ScAlCO (space group R-3m) was studied in r²SCAN, where its shear modulus μ equals 130 GPa and its Young's modulus E equals 316 GPa.
V2CrSi (space group P42/mmc) was studied in PBE, where its shear modulus μ equals 128 GPa and its Young's modulus E equals 320 GPa.
Within PBE, Eu3Pt7B2 (space group R-3m) is found to have a shear modulus μ of 63.1 GPa and a Young's modulus E of 165 GPa.
Ta2TcRh (space group Fm-3m) was studied in r²SCAN, where its shear modulus μ equals 63 GPa and its Young's modulus E equals 176 GPa.
LiCaAs (space group P-62m) was studied in r²SCAN, where its shear modulus μ equals 39.8 GPa and its Young's modulus E equals 94 GPa.
Sc2TiBeC4 (space group Immm) was studied in r²SCAN, where its shear modulus μ equals 146 GPa and its Young's modulus E equals 348 GPa.
Within PBE, Y4Ir7Ga6 (space group Im-3m) is found to have a shear modulus μ of 69.6 GPa and a Young's modulus E of 180 GPa.
Tl2SbAsO6 (space group P-31c) was studied in r²SCAN+rVV10, where its shear modulus μ equals 28 GPa and its Young's modulus E equals 70 GPa.